Calculated properties

Q: What does LDA give for ScBiGa4Al2N8 (Pm) (remark: doubtful: it includes the strain energy of another functional's geometry)?
A: The energy of mixing from BiGa2AlN4 and ScGa2AlN4 in the Ama2 structure is 14.75 meV/atom.